Calculated properties

GaSbO4 (C2/m)
functional: MACE-MPA-0+D3(BJ) (machine-learned potential)
V/N: 13 A^3/atom

Ni6PtCo2Fe3 (Pm)
functional: MACE-MPA-0 (machine-learned potential)
V/N: 12 A^3/atom

Ga2BN3 (Imm2)
functional: r2SCAN
V/N: 9 A^3/atom

Mn4FeRh7Si4 (P-43m)
functional: PBEsol
V/N: 13 A^3/atom

SnBaS3 (Pnma)
functional: r²SCAN+D3(BJ)
V/N: 24 A^3/atom

Ir4P3N5 (P1)
functional: HSE06
V/N: 11 A^3/atom

Zn6Hg4Cd2Te5Se7 (C2)
functional: MACE-MPA-0 (machine-learned potential)
V/N: 29 A^3/atom

AgRa2ReS5O (I4mm)
functional: OFR2
V/N: 22 A^3/atom